Computed values

Compound & Method & Remark & Length of the breaking Ni-N bond in the transition state [Å] & Absolute value of the transition-state imaginary frequency, frozen slab [cm-1] & Bader charge on the adsorbate in the transition state (net) [e] & ΔZPE‡ (forward) [eV] \\
\hline
the reaction Ni(CH3N(CH3)CH2CHN(CH3)CH3)Cl2* → NiCl2* + CH3N(CH3)CH2CHN(CH3)CH3* on Ni/Si-terminated NiSi(010) (axes b < a < c) & rev-vdW-DF2 & further bonds break past the saddle & 2.93 & 51 & -1.79 & -0.03 \\